ordered InTe₀.₅Se₀.₅ (Cm, monoclinic), arsenic-for-selenium substitution, on 1 of 9 sublattice sites by r2SCAN0 (remark: doubtful) → net spin moment of the cell 1 μB
Rb₂NiF₅ (P4/mmm, tetragonal), cesium-for-rubidium substitution, on 1 of 8 sublattice sites by DFT (r2SCAN) → net spin moment of the cell 4 μB, largest spin moment on one atom 0.912 μB
Ra₂TlTaO₆(110) (Fm3̄m, cubic), film thickness 9.0 Å by DFT (r2SCAN) → surface energy 1.1 J/m2
cubic double perovskite strontium aluminum tantalate, gallium-for-aluminum substitution, on 1 of 4 sublattice sites by hybrid DFT (HSE06) (remark: doubtful: it includes the strain energy of another functional's geometry) → substitution energy 3.2 eV
YInO3 (Pnma), (001) surface, 10.9 Å film by DFT (PBEsol) (remark: doubtful: the cell isn't fully relaxed) → electron affinity 3.7 eV
2H-niobium diselenide, chromium-for-niobium substitution, on 1 of 8 sublattice sites by r2SCAN+rVV10 → lattice constant a 3.455 Å, lattice constant c 12.99 Å, mean distance from the doped site to its 6 nearest neighbours 2.555 Å, change in volume per atom -0.462 %
Bi₂InS₄I(010) (C2/m, monoclinic), film thickness 5.9 Å by DFT (LDA) (remark: doubtful: it includes the strain energy of another functional's geometry) → surface energy 0.6 J/m2
akimotoite (magnesium metasilicate), iron-for-silicon substitution, on 1 of 14 sublattice sites by BEEF-vdW (remark: doubtful: it includes the strain energy of another functional's geometry) → substitution energy 4.6 eV
Hf₅AgSn₃ (P6₃/mcm, hexagonal), neutral antisite hafnium on the tin sublattice, 36-atom simulation cell by r2SCAN+rVV10 → density of states within about 0.4 eV of the Fermi level 0.660 states/eV per atom
ScTiCu4GaAl (P4/mmm), Sn substituting for Al, 1 in 4 by DFT (PBEsol) → substitution energy 0.6 eV
Mg2La3Ga9 (C2/m), neutral Ga vacancy (12-fold site), 28-atom cell by DFT (PBEsol) → density of states within about 0.4 eV of the Fermi level 0.419 states/eV per atom
Fe₈Co₂Ni₅Pt (I4̄2m, tetragonal), intermediate pair configuration by MACE-MPA-0 (machine-learned potential) → interaction energy of the pair (negative for attraction) -0.041 eV
Cu3PS2Se2 (Pmn21), I substituting for Se (site 1 of 2), 1 in 8 by DFT (r2SCAN) → net spin moment of the cell 1 μB, largest spin moment on one atom 0.191 μB
Hf4O (C2/c), Ta substituting for Hf (14-fold site), 1 in 24 by DFT (PBEsol) → substitution energy 0.8 eV
ordered Hf₀.₂₅Ti₀.₇₅Zn₂ (P3m1, trigonal), neutral zinc vacancy defect (site 3 of 4), 36-atom simulation cell, with respect to the elemental phases by DFT (r2SCAN) → formation energy 1.8 eV
HfZr₄CN₄ (I4mm, tetragonal), arsenic-for-nitrogen substitution (site 2 of 4), on 1 of 20 sublattice sites by HSEsol → density of states within about 0.4 eV of the Fermi level 0.231 states/eV per atom
Sc₄AgZn (P4/mmm, tetragonal) by r2SCAN+rVV10 → formation energy -0.2 eV/atom
Ga₇As₅Sb₂ (P1, triclinic), neutral interstitial oxygen, 28-atom simulation cell, with respect to the elemental phases by hybrid DFT (HSE06) → formation energy -0.9 eV
melilite-type Ba₂CuGe₂O₇ by SOGGA → net magnetic moment 0.1 μB/atom
KAu₂PSe₄ (I222, orthorhombic) by PBE0 → calculated band gap 2.5 eV
Ti₂VSi₆(001) (C222, orthorhombic), film thickness 6.5 Å by DFT (r2SCAN) → surface energy 2.0 J/m2
LaY₃Hf₂Zr₂O₁₄ (C2/m, monoclinic) by DFT (PBEsol) (remark: doubtful) → hole mass (harmonic mean over directions) 0.799 m_e
VMo₈ (I4/mmm, tetragonal), neutral molybdenum vacancy defect (next to 6 Mo and 2 V), 27-atom simulation cell by DFT (PBEsol) → density of states within about 0.4 eV of the Fermi level 0.745 states/eV per atom
Al₂SnWO₈ (Cm, monoclinic) by r2SCAN0 → calculated widest gap near the Fermi level 4.468 eV, calculated gap between filled and empty levels 4.468 eV
TiSn₃S₇Se (R3m, rhombohedral), bismuth-for-tin substitution, on 1 of 6 sublattice sites by MVS → calculated gap between filled and empty levels 0.000 eV
Rh₃Ni₄ (I4/mmm, tetragonal) by DFT (PBEsol) → lattice constant a 2.607 Å, lattice constant c 24.46 Å, density 10.86 g/cm³, mean distance to the nearest neighbour 2.500 Å, mean distance from Ni to its 12 nearest neighbours 2.540 Å
super-Cmcm indium(III) antimonide, niobium-for-indium substitution (site 1 of 2), on 1 of 12 sublattice sites by DFT (r2SCAN) (remark: doubtful: a missing or small moment may come from starting with too little spin, or none) → density of states within about 0.4 eV of the Fermi level 0.469 states/eV per atom
ordered Hf₀.₂Ti₀.₈C (R3̄m, rhombohedral), tungsten-for-hafnium substitution, on 1 of 4 sublattice sites by r2SCAN+SOC → substitution energy 1.4 eV
Rh₃Sn₄(100) (C2/m, monoclinic), film thickness 6.3 Å by SCAN+rVV10 → density of states within about 0.2 eV of the Fermi level 0.547 states/eV per atom
YNb₂B₆(101̄0) (P6/mmm, hexagonal), film thickness 14.1 Å by PET-OMat-S (machine-learned potential) → surface energy 3.5 J/m2
Zr₂IrGa₃ (R3̄m, rhombohedral) by DFT (PBEsol) → density of states within about 0.4 eV of the Fermi level 0.678 states/eV per atom
KB2TaO6 (Pmn21), neutral B vacancy, 40-atom cell, from the pure elements by DFT (PBEsol) → formation energy 8.8 eV